Computed values

PET-OMat-S (machine-learned potential) gives In5GaN6 (space group Pm) a bulk modulus of 124 GPa.
PET-OMat-S (machine-learned potential) predicts that Cd2ZnTe3 (space group I-4m2) has a bulk modulus of 37 GPa.
PET-MAD-S 1.6 (machine-learned potential) predicts that ordered Ga0.5Al1.5BN3 (space group P3m1) has a bulk modulus of 234 GPa.
r²SCAN predicts that wurtzite Si0.5Ge0.5 has a bulk modulus of 85 GPa.
SevenNet-l3i5 (machine-learned potential) predicts that SiGe5N8 (space group R-3m) has a bulk modulus of 231 GPa.
r2SCAN+rVV10 gives ordered Sr2AlTa0.5Nb0.5O6 (space group I4/mmm) a bulk modulus of 188 GPa.
Experiment gives TiO2 (P42/mnm) a bulk modulus of 222 GPa (rutile, K' fixed at 4, high-pressure X-ray diffraction). PBEsol predicts that rutile (titanium dioxide) has a bulk modulus of 229 GPa.
In the lab, Co (Fm-3m) shows a bulk modulus of 187 GPa (fcc). r²SCAN gives Co (space group Fm-3m) a bulk modulus of 214 GPa.
MACE-MPA-0 (machine-learned potential) predicts that ScY2AlO6 (space group P-6m2) has a bulk modulus of 150 GPa.
PBEsol predicts that CdHgS2 (space group P-4m2) (on the lattice of CdHgSe2) has a bulk modulus of 30 GPa.
PET-OMat-S (machine-learned potential) gives YGa3 (space group Pm-3m) (constrained to the YAl3 lattice) a bulk modulus of 65 GPa.
MACE-MPA-0+D3(BJ) (machine-learned potential) predicts that Ba2TiSnO6 (space group Fm-3m) has a bulk modulus of 155 GPa.
SevenNet-0 (machine-learned potential) predicts that MoCrC2Se2 (space group P2/m) has a bulk modulus of 104 GPa.
PET-OMat-S (machine-learned potential) predicts that SrY2Si2 (space group P4mm) has a bulk modulus of 29 GPa.
MACE-MPA-0 (machine-learned potential) predicts that CaMnSnO4 (space group Imma) has a bulk modulus of 121 GPa.
RPBE predicts that Hf2N2S (space group P63/mmc) has a bulk modulus of 165 GPa.
MACE-MPA-0+D3(BJ) (machine-learned potential) gives ordered In0.6Ga0.2Al0.2As (space group R3m) a bulk modulus of 61 GPa.
vdW-DF-cx predicts that Janus PtSSe (space group P3m1) has a bulk modulus of 55 GPa.
PET-OMAD-S (machine-learned potential) gives Cd2ZnSe3 (space group P3m1) a bulk modulus of 54 GPa.
r²SCAN predicts that ZnLi (space group Pm-3m) has a bulk modulus of 39 GPa.
SevenNet-l3i5 (machine-learned potential) gives CuAsO (space group Pnma) a bulk modulus of 61 GPa.
PBEsol predicts that MgZn3S4 (space group P3m1) has a bulk modulus of 72 GPa.
As measured, Ta (Im-3m) has a bulk modulus of 194 GPa (bcc, ultrasonic). PBE gives tantalum (space group Im-3m) a bulk modulus of 195 GPa.
SevenNet-l3i5 (machine-learned potential) gives LaGa3B4O12 (space group R32) a bulk modulus of 163 GPa.